When LiPtZn$_{3}$ [P2$_{1}$3, #198] is calculated with DFT (r2SCAN), the crystallographic density D$_{x}$ is 9.48 g cm⁻³, the energy relative to competing phases is 74 meV atom⁻¹, the atomization energy per atom is 2.75 eV/atom and the density of states at the Fermi level is 0.36 per eV per atom. When Ba3CrN3 [P63/m] is calculated with DFT (r2SCAN), the crystallographic density D$_{x}$ is 5.12 g cm⁻³, the energy relative to competing phases is -44 meV atom⁻¹ and the atomization energy per atom is 4.36 eV/atom. We ran DFT (r2SCAN) on MnNi$_{7}$ [P4/mmm, #123] and found that its crystallographic density D$_{x}$ is 8.91 g cm⁻³, its energy relative to competing phases is 15 meV atom⁻¹, its atomization energy per atom is 4.56 eV/atom and its density of states at the Fermi level is 1.07 per eV per atom. We ran DFT (r2SCAN) on SrLaMgTaO$_{6}$ [Pc, #7] and found that its crystallographic density D$_{x}$ is 6.90 g cm⁻³, its energy relative to competing phases is -10 meV atom⁻¹ and its atomization energy per atom is 6.65 eV/atom. We ran DFT (r2SCAN) on Zr$_{2}$NiAl$_{3}$ [R$\bar{3}$m, #166] and found that its crystallographic density D$_{x}$ is 5.37 g cm⁻³, its energy relative to competing phases is 8 meV atom⁻¹, its atomization energy per atom is 5.10 eV/atom and its density of states at the Fermi level is 0.27 per eV per atom. When PdSe [P4$_{2}$/m, #84] is calculated with r²SCAN+rVV10, the crystallographic density D$_{x}$ is 7.78 g cm⁻³, the energy relative to competing phases is -15 meV atom⁻¹, the atomization energy per atom is 3.95 eV/atom and the density of states at the Fermi level is 0.05 per eV per atom. Experiment gives it a density of 7.8 g/cm³. When CsLi$_{2}$Sb [Pmmn, #59] is calculated with r²SCAN+rVV10, the crystallographic density D$_{x}$ is 3.56 g cm⁻³, the energy relative to competing phases is -25 meV atom⁻¹ and the atomization energy per atom is 2.41 eV/atom. We ran hybrid DFT (HSE06) on Li$_{5}$Mn$_{6}$O$_{12}$ [P1, #1] and found that its crystallographic density D$_{x}$ is 4.21 g cm⁻³ and its energy relative to competing phases is 24 meV atom⁻¹. When NaTlO [C2/m, #12] is calculated with DFT (r2SCAN), the crystallographic density D$_{x}$ is 6.91 g cm⁻³ and the atomization energy per atom is 3.03 eV/atom. When Ti3Zn2Al2 [Cmmm] is calculated with DFT (r2SCAN), the crystallographic density D$_{x}$ is 5.01 g cm⁻³, the energy relative to competing phases is 13 meV atom⁻¹, the atomization energy per atom is 3.82 eV/atom and the density of states at the Fermi level is 0.52 per eV per atom. We ran r²SCAN+U on Magnéli phase V$_{4}$O$_{7}$ and found that its crystallographic density D$_{x}$ is 4.69 g cm⁻³ and its energy relative to competing phases is -1 meV atom⁻¹. We ran DFT (r2SCAN) on K$_{2}$Mn$_{2}$Si$_{3}$O$_{9}$ [Pc, #7] and found that its crystallographic density D$_{x}$ is 3.08 g cm⁻³, its energy relative to competing phases is -12 meV atom⁻¹ and its atomization energy per atom is 5.61 eV/atom. When MnPtAl [P63/mmc] is calculated with DFT (r2SCAN), the crystallographic density D$_{x}$ is 10.30 g cm⁻³, the energy relative to competing phases is -14 meV atom⁻¹, the atomization energy per atom is 5.00 eV/atom and the density of states at the Fermi level is 0.31 per eV per atom. We ran DFT (r2SCAN) on Mn3Pt7 [Cmmm] and found that its crystallographic density D$_{x}$ is 17.01 g cm⁻³, its energy relative to competing phases is 6 meV atom⁻¹, its atomization energy per atom is 5.50 eV/atom and its density of states at the Fermi level is 0.60 per eV per atom. We ran DFT (r2SCAN) on TlZnF$_{3}$ [Pm$\bar{3}$m, #221] and found that its crystallographic density D$_{x}$ is 7.75 g cm⁻³, its energy relative to competing phases is -8 meV atom⁻¹ and its atomization energy per atom is 3.59 eV/atom. We ran r²SCAN+U on Ba$_{2}$Cr$_{2}$Ti$_{4}$O$_{13}$ [C2/m, #12] and found that its crystallographic density D$_{x}$ is 4.89 g cm⁻³ and its energy relative to competing phases is 1 meV atom⁻¹. We ran DFT (r2SCAN) on L10 CoNi and found that its crystallographic density D$_{x}$ is 9.19 g cm⁻³, its energy relative to competing phases is 12 meV atom⁻¹, its atomization energy per atom is 4.70 eV/atom and its density of states at the Fermi level is 0.62 per eV per atom. When tetragonal BaO$_{2}$ [I4/mmm, #139] is calculated with DFT (r2SCAN), the crystallographic density D$_{x}$ is 5.65 g cm⁻³, the energy relative to competing phases is -208 meV atom⁻¹ and the atomization energy per atom is 4.66 eV/atom. In experiments on it, the density is 5.43 g/cm³ (tetragonal). We ran DFT (r2SCAN) on Sc$_{3}$Ni$_{4}$Ge$_{4}$ [Immm, #71] and found that its crystallographic density D$_{x}$ is 6.67 g cm⁻³, its energy relative to competing phases is -22 meV atom⁻¹, its atomization energy per atom is 4.96 eV/atom and its density of states at the Fermi level is 0.46 per eV per atom. When B3 Mn1 Mo1 [#63] is calculated with DFT (r2SCAN), the crystallographic density D$_{x}$ is 6.81 g cm⁻³, the atomization energy per atom is 5.84 eV/atom and the density of states at the Fermi level is 0.355 per eV per atom. We ran DFT (r2SCAN) on KCaAsO$_{4}$ [Cmcm, #63] and found that its crystallographic density D$_{x}$ is 3.45 g cm⁻³, its energy relative to competing phases is 8 meV atom⁻¹ and its atomization energy per atom is 4.73 eV/atom. We ran DFT (r2SCAN) on Fe$_{6}$Ga$_{2}$N [P4/mmm, #123] and found that its crystallographic density D$_{x}$ is 7.80 g cm⁻³, its energy relative to competing phases is 99 meV atom⁻¹, its atomization energy per atom is 4.38 eV/atom and its density of states at the Fermi level is 0.33 per eV per atom. We ran r²SCAN+rVV10 on monoclinic K$_{3}$YF$_{6}$ and found that its crystallographic density D$_{x}$ is 2.94 g cm⁻³, its energy relative to competing phases is 34 meV atom⁻¹ and its atomization energy per atom is 4.84 eV/atom. When Zn$_{2}$VO$_{4}$ [P4$_{1}$22, #91] is calculated with r²SCAN+rVV10, the crystallographic density D$_{x}$ is 5.57 g cm⁻³, the energy relative to competing phases is 17 meV atom⁻¹ and the atomization energy per atom is 4.90 eV/atom. Experiment gives Zn2VO4 (Fd-3m) a density of 5200 kg/m³. We ran DFT (r2SCAN) on Fe5Al3B2 [P4/mbm] and found that its crystallographic density D$_{x}$ is 5.90 g cm⁻³, its energy relative to competing phases is 116 meV atom⁻¹, its atomization energy per atom is 4.81 eV/atom and its density of states at the Fermi level is 0.43 per eV per atom. When As2 Cd1 Ge1 K1 [#2] is calculated with r²SCAN+rVV10, the crystallographic density D$_{x}$ is 4.79 g cm⁻³, the energy relative to competing phases is -23 meV atom⁻¹ and the atomization energy per atom is 2.88 eV/atom. We ran DFT (r2SCAN) on Ti$_{2}$ZnN [Cmcm, #63] and found that its crystallographic density D$_{x}$ is 5.75 g cm⁻³, its energy relative to competing phases is -8 meV atom⁻¹ and its density of states at the Fermi level is 0.53 per eV per atom. We ran DFT (r2SCAN) on MnCo$_{2}$ [P$\bar{3}$m1, #164] and found that its crystallographic density D$_{x}$ is 8.08 g cm⁻³, its energy relative to competing phases is 108 meV atom⁻¹, its atomization energy per atom is 4.27 eV/atom and its density of states at the Fermi level is 0.59 per eV per atom. We ran DFT (PBEsol) on NiIrSi [Pnma, #62] and found that its crystallographic density D$_{x}$ is 12.79 g cm⁻³, its energy relative to competing phases is 15 meV atom⁻¹ and its density of states at the Fermi level is 0.70 per eV per atom. We ran r²SCAN+rVV10 on CsPr(TeO3)2 [P-3m1] and found that its crystallographic density D$_{x}$ is 4.03 g cm⁻³. We ran DFT (r2SCAN) on Zr$_{3}$Ni$_{4}$Sb$_{4}$ [I$\bar{4}$2m, #121] and found that its crystallographic density D$_{x}$ is 7.47 g cm⁻³, its energy relative to competing phases is -72 meV atom⁻¹ and its atomization energy per atom is 4.90 eV/atom. When K$_{2}$Te$_{3}$ [Pnma, #62] is calculated with r²SCAN+rVV10, the crystallographic density D$_{x}$ is 4.16 g cm⁻³, the energy relative to competing phases is -29 meV atom⁻¹ and the atomization energy per atom is 2.73 eV/atom.